Simulation summary

With HSE, we obtain for LaRhAl4Si2 in P4/mmm (remark: without LO-TO splitting) a maximum zone-center phonon frequency (no LO-TO splitting) of 459 cm⁻¹.